Calculated properties

formula & system & theory & remark & initial-state gallium 1s core-electron binding energy minus its mean value in the film without defects [eV] & Ga 1s binding energy shift in the initial-state approximation, relative to the same atom without the defect [eV] \\
\hline
low-density amorphous InGaZnO$_{4}$ (4.75 g/cm³) & Ga atom (bonded to 4 O; 3.75 Å from the defect) at interstitial H (charge +1; as a hydroxyl; nearest metals Zn at 2.4 Å, In at 2.5 Å, Zn at 2.6 Å, Ga at 3.3 Å and Ga at 3.7 Å) & r²SCAN & not checked against measurements; a learned potential made the glass; without the cell's charged background, about 0.2 eV higher per unit of positive charge; with the core hole its sign may differ & 0.02 & 0.07 \\